Sn$_3$Ba$_2$S$_8$ (space group C2/m, monoclinic) | HSE06 | calculated largest eigenvalue gap in the neighborhood of the Fermi level 1.953 eV | calculated occupied-unoccupied gap 1.953 eV
AgNi$_8$Y$_3$ (space group Cm, monoclinic), neutral yttrium monovacancy ($\mathrm{V_{Y}}$) (next to 1 Ag, 12 Ni and 3 Y), calculated in a cell of 36 atoms | r²SCAN+rVV10 | mean density of states in a window of roughly ±0.4 eV centred on E$_F$ 0.878 states/eV per atom
AuAsO$_4$(100) (space group I$\bar{4}$, tetragonal), film thickness 6.0 Å | LDA | electron affinity (EA) 6.29 eV
SnCoMn$_2$(110) (space group F$\bar{4}$3m, cubic), film thickness 4.2 Å | r2SCAN | mean density of states in a window of roughly ±0.2 eV centred on E$_F$ 0.590 states/eV per atom | spin polarisation near the Fermi level -7.41 % | maximum site-projected spin moment 3.934 μB
Sc$_4$CS$_3$ (space group I4/mmm, tetragonal) | PBEsol | mean density of states in a window of roughly ±0.4 eV centred on E$_F$ 0.330 states/eV per atom | G$_H$ 81.08 GPa | polycrystalline Young's modulus (Hill) 197.1 GPa | single-crystal elastic constant C11 286.6 GPa | single-crystal elastic constant C12 35.80 GPa | single-crystal elastic constant C13 38.56 GPa
TaNb5W2 (space group I4/mmm), (100) surface, 6.9 Å film | PBEsol | calculated band gap E$_g$ 0.00 eV
Fe$_3$B$_2$ (space group P4/mbm, tetragonal) | PET-OMat-S (machine-learned potential) (remark: without LO-TO splitting) | highest-frequency Γ mode without LO–TO splitting 671 cm^-1
Cr3Si-type AlMo$_3$, substitutional tungsten on the aluminum site ($\mathrm{W_{Al}}$), 1-in-8 replacement | LAK | mean density of states in a window of roughly ±0.4 eV centred on E$_F$ 0.487 states/eV per atom